Simulation summary

DD-PBE0 on HSE06 geometries predicts that the N interstitial in 4H-silicon carbide (4H stacking, Q = 0 e, electron spin 1/2, symmetry ≈ Cs) has a total spin population on the C atoms of 0.81 electrons, a total spin population on the N atoms of 0.07 electrons and a total spin population on the Si atoms of 0.12 electrons.